Calculated properties

When a F-for-O substitution complexed with a Ca-for-Ga substitution (F_O–Ca_Ga) in monoclinic Ga2O3 (charge +1, spin 1/2, on the O site with 3 Ga at a mean 1.91 Å and the Ga site with 6 O at a mean 2.00 Å, about C1 symmetry, nucleus: Ga with 4 O at 1.80 to 1.90 Å, 1.9 Å from the atom with the most spin) is calculated with r2SCAN on HSE06 geometries, the e²qQ/h for ⁶⁹Ga is 30.9 MHz and the net unpaired spin inside the atomic Voronoi polyhedron is -0.005 electrons.
We ran HSE06 on r2SCAN geometries on a Zn atom (bonded to 5 O; 2.41 Å from the defect) at interstitial H (charge +1; as a hydroxyl; nearest metals Zn at 2.2 Å, Zn at 2.4 Å, Zn at 2.4 Å, Zn at 2.5 Å and Zn at 3.2 Å) in non-crystalline In–Ga–Zn oxide with [In]:[Ga]:[Zn] = 2:1:3 (remark: such values missed their lab check; a learned potential made the glass; includes a lasting rearrangement of the glass) and found that its ⁶⁷Zn NQCC (C_Q) is -21.6 MHz.
When the gas-phase protolysis SiH2ClNH2 + NH3 → SiH2(NH2)2 + HCl is calculated with CCSD(T)//ωB97X-D3(BJ) (remark: the same calculation in ωB97M-V missed its lab check on activation energies; the saddle lies below the separated products), the enthalpy barrier at 298 K with respect to the free reactants on the singlet potential energy surface is 38.9 kJ/mol.
We ran r2SCAN on HSE06 geometries on Cu at an interstitial site complexed with a Ga-for-Si substitution (Cu_i–Ga_Si) in α-quartz SiO2 (charge +1, spin 1/2, about C1 symmetry, nucleus: Cu with 4 O at 1.85 to 2.37 Å, part of the defect and with the most spin) (remark: transition-metal guests' couplings missed their lab check; the orbital term is left out, and may be large) and found that its ⁶³Cu anisotropic hyperfine constant b (A∥ = a + 2b) is -239 MHz.
When diffusion of the interstitial B along the Σ3 (112)[1-10] symmetric tilt grain boundary in L12 Al3Sc is calculated with r2SCAN (remark: not checked against measurements), the E_seg relative to the same defect in bulk Al3Sc (negative = bound) is -1.20 eV.
When an H atom (of a hydroxyl; nearest O at 0.983 and 1.89 Å; its O has In at 2.25 Å (which has 6 O), In at 2.27 Å (6 O), In at 2.28 Å (6 O)) at interstitial H (charge +1; as a hydroxyl; nearest metals In at 2.8 Å, In at 2.9 Å, In at 2.9 Å, In at 3.0 Å and In at 3.0 Å) in amorphous In-Ga-Zn oxide (In:Ga:Zn = 10:1:1) is calculated with r2SCAN (remark: such values missed their lab check, which had only other elements; a learned potential made the glass; includes a lasting rearrangement of the glass), the ²H quadrupolar coupling constant (C_Q) is 0.242 MHz and the EFG tensor asymmetry is 0.00.
When thermal ALD of molybdenum films on Mo(110) from Mo(CH2CHCHCH2)3, with H2O as the second reactant (doses: 10 Pa for 2 s then 100 Pa for 10 s, with 5 s purges) is calculated with a mean-field microkinetic model on r2SCAN+rVV10//rev-vdW-DF2 (worse than guessing on published processes) (remark: this model missed its lab check; the precursor already loosens a ligand as it lands; the model has no sink for the precursor's carbon, so any that stays limits growth; saturation is unsure, as dense layers rebuild the surface; self-limited growth, with solid MoC favoured), the net growth per cycle (GPC) of Mo at 400 °C is 0.27 atoms/nm².
When an Au-for-Ti substitution (Au_Ti) in tetragonal SrTiO3 [#140] (total magnetic moment 0 μB for q = -1 and 1 μB for q = -2) is calculated with DD-r2SCAN (remark: one charge is never the lowest (negative U); depends on the cell's size; may include a distortion of the host itself; from an extrapolated curve; such barriers missed their lab check, and real ones can be far lower), the classical hole capture barrier at charge -2 from the configuration coordinate diagram is 0.48 eV.
We ran CCSD(T)//ωB97X-D3(BJ) on the gas-phase dissociative ionization e⁻ + BMe2(OtBu) → BMe2⁺ + OtBu + 2 e⁻ (remark: not checked against measurements) and found that its 0 K thermochemical threshold energy is 11.93 eV.
When a Ga atom (neighbours O at 1.85, 1.88, 1.92, 1.94 and 2.23 Å; nearest metal Zn at 2.91 Å; 2.34 Å from the defect) at an O vacancy (charge +2; the missing O was bonded to 2 In and 1 Ga; nearest metals Ga at 2.3 Å, In at 2.5 Å, Zn at 2.6 Å, In at 2.9 Å and Zn at 3.2 Å) in amorphous InGaZnO4 generated with a cooling rate of 3 K/ps is calculated with r2SCAN (remark: such values missed their lab check; a learned potential made the glass; includes a lasting rearrangement of the glass), the ⁷¹Ga QCC (C_Q) is -28.7 MHz and the EFG tensor asymmetry is 0.48.
We ran HSE06 on a C vacancy near the SiO2 interface on both polar faces of 4H-SiC (model 3) (0.7 Å from interface 2 toward the 4H-SiC bulk, C face (000-1) of 4H-SiC in contact with SiO2, Si-coordinated site, CN = 4) (remark: one site in one model; this method missed its lab check) and found that its isotropic part of the 29Si hyperfine tensor at the atom with the largest spin, charge state +1 is -357.8 MHz.
We ran LDA on (Mg, Hf) co-doped layered hexagonal GaN with 16.7% Mg and 16.7% Hf on the cation sites, layers held flat (epitaxial constraint: wurtzite-phase (0001), biaxial strain 0%, single quasirandom configuration, Ga32Mg8Hf8N48) (remark: not checked against measurements) and found that its ΔE relative to the wurtzite film is 338.4 meV per formula unit.